## TaMoS2Te2 (P-6m2), Se(S) center, site fraction 1/8
PBE+D3(BJ) results
unit-cell parameter a: 3.381 Å
unit-cell edge length c: 12.93 Å
average distance from the dopant site to its 3 nearest neighbors: 2.623 Å
change in average atomic volume: 1.145 %

## ferroelectric LiTaO3 (R3c), (11-20) surface, 10.4 Å film
r2SCAN results
γ_surf: 1.41 J/m²

## NbSiC2 (P3m1), N(C) center (site 1 of 6), 16.7% N doping
PBE results
DOS within ~0.4 eV of E_F: 0.404 states/eV per atom

## Sn3Se2Te(11-20) (P-3m1), film thickness 6.5 Å
PBE results
WF: 4.22 eV

## ordered Mg0.5Zn0.5O (R-3m), V(O)^{0} center (next to 6 Mg), 32 atoms per supercell, pure elements as reference
r²SCAN+D4 results
E_form: 7.46 eV

## TaWTe4 (P-6m2), V(Ta)^{0} center, 24 atoms per supercell, pure elements as reference
optB88-vdW results
remark: doubtful: it includes the strain energy of another functional's geometry
E_form: 1.58 eV

## PtPdSi (I-4m2)
PBE results
atomic volume: 15.8 Å³/atom

## Hg2MnReO6 (Fm-3m)
r2SCAN results
remark: not the ground state; doubtful: the cell and its end members may not have kept one structure
ΔH_mix relative to HgReO3 (Pm-3m) and HgMnO3 (Pm-3m): -73.41 meV per atom